Simulation summary

At the r²SCAN+rVV10 level, Ba-doped SrTiO3 perovskite (3 Ba replacing Sr per 4 f.u.) (lowest arrangement found, (001) film at 0% biaxial strain, space group Pm) (remark: not checked against measurements; for one orientation of the dopants) shows a share of O in the valence band edge of 0.99, a share of Ti in the conduction band edge of 0.90 and a share of O in the conduction band edge of 0.08.
At the r²SCAN+rVV10 level, TiO2 (anatase, 8 f.u.) with Nd on 1 of the Ti sites and F on 1 of the O sites (lowest arrangement found, stress-free, space group Cm) (remark: not checked against measurements; its symmetry isn't settled; 4f levels left out) shows a share of O in the valence band edge of 0.95 and a share of Ti in the conduction band edge of 0.98.
According to r²SCAN+rVV10, rutile-type TiO2 with 2 substitutional B on the Ti sublattice and 1 vacancy on the O sublattice per 8-formula-unit cell (lowest arrangement found, stress-free, space group P1) (remark: not checked against measurements; the rutile cell is probably only metastable) has a share of O in the valence band edge of 0.97, a share of Ti in the conduction band edge of 0.95 and a share of O in the conduction band edge of 0.05.
At the r²SCAN+rVV10 level, TiO2 with a rutile-type crystal structure ((001) film clamped to the lattice of WO2, space group I-4) (remark: not checked against measurements) shows a share of O in the valence band edge of 0.95, a share of Ti in the valence band edge of 0.05, a share of Ti in the conduction band edge of 0.94 and a share of O in the conduction band edge of 0.06.
At the r²SCAN+rVV10 level, Si-doped BaTiO3 perovskite (1 Si replacing Ti per 8 f.u.) (stress-free, space group Cm) (remark: not checked against measurements; functionals give different space groups) shows a share of O in the valence band edge of 0.99 and a share of Ti in the conduction band edge of 0.95.
At the r²SCAN+rVV10 level, TiO2 in the anatase structure with Ti-site substitution of 1 Si per 16 f.u. (stress-free, space group P-4m2) (remark: not checked against measurements) shows a share of O in the valence band edge of 0.96 and a share of Ti in the conduction band edge of 0.98.
At the r²SCAN+rVV10 level, rutile TiO2 with 4 F for O and 1 Ti vacancy in 8 formula units (lowest arrangement found, stress-free, space group C2/m) (remark: not checked against measurements) shows a share of O in the valence band edge of 0.92, a share of F in the valence band edge of 0.05, a share of Ti in the conduction band edge of 0.94 and a share of O in the conduction band edge of 0.05.
According to r²SCAN+rVV10, TiO2 anatase ((101) film at -0.5% biaxial strain, space group C2/m) (remark: not checked against measurements) has a share of O in the valence band edge of 0.97 and a share of Ti in the conduction band edge of 0.98.
According to r²SCAN+rVV10, anatase TiO2:Sc,W (2 Sc and 1 W at Ti sites, 8-formula-unit cell) (lowest arrangement found, stress-free, space group Cm) (remark: not checked against measurements) has a share of O in the valence band edge of 0.98 and a share of Ti in the conduction band edge of 0.94.
According to r²SCAN+rVV10, CaHfO3 perovskite ((001) film at 0% biaxial strain, space group Pnma) (remark: not checked against measurements; functionals give different space groups) has a share of O in the valence band edge of 0.94, a share of Hf in the valence band edge of 0.05, a share of Hf in the conduction band edge of 0.84, a share of Ca in the conduction band edge of 0.08 and a share of O in the conduction band edge of 0.08.
At the r²SCAN+rVV10 level, TiO2 in the rutile structure with Hf occupying 1 of the Ti sites in 8 formula units ((110) film clamped to the lattice of MoO2, space group Cm) (remark: not checked against measurements; for one orientation of the dopants) shows a share of O in the valence band edge of 0.93, a share of Ti in the valence band edge of 0.06, a share of Ti in the conduction band edge of 0.87, a share of O in the conduction band edge of 0.08 and a share of Hf in the conduction band edge of 0.05.
According to r²SCAN+rVV10, TiO2 in the rutile structure with Si occupying 1 of the Ti sites in 8 formula units ((110) film clamped to the lattice of IrO2, space group Cm) (remark: not checked against measurements; for one orientation of the dopants) has a share of O in the valence band edge of 0.99, a share of Ti in the conduction band edge of 0.93 and a share of O in the conduction band edge of 0.06.
According to r²SCAN+rVV10, anatase TiO2 with 3 Ga for Ti and 1 interstitial Ga in 12 formula units (lowest arrangement found, stress-free, space group P1) (remark: not checked against measurements) has a share of O in the valence band edge of 0.96, a share of Ti in the conduction band edge of 0.92 and a share of O in the conduction band edge of 0.07.
According to r²SCAN+rVV10, Ca-doped BaTiO3 perovskite (1 Ca replacing Ba per 8 f.u.) (stress-free, space group R3m) (remark: not checked against measurements; functionals give different space groups) has a share of O in the valence band edge of 0.99, a share of Ti in the conduction band edge of 0.89 and a share of O in the conduction band edge of 0.09.
At the r²SCAN+rVV10 level, LaLuO3 perovskite ((001) film at -2% biaxial strain, space group P21/m) (remark: not checked against measurements; 4f levels left out) shows a share of O in the valence band edge of 0.91, a share of Lu in the valence band edge of 0.08, a share of La in the conduction band edge of 0.67 and a share of Lu in the conduction band edge of 0.30.
At the r²SCAN+rVV10 level, rutile TiO2 with 1 La for Ti and 1 interstitial Li in 8 formula units (lowest arrangement found, stress-free, space group P1) (remark: not checked against measurements; the rutile cell is partly reconstructed) shows a share of O in the valence band edge of 0.97, a share of Ti in the conduction band edge of 0.94 and a share of O in the conduction band edge of 0.05.